First-principles data

Crystal	Symmetry	Functional	Remark	Enthalpy of formation [eV per atom]
SrAu3	R-3m, no. 166	PBEsol+D3(BJ)	doubtful: it includes the strain energy of another functional's geometry	-0.4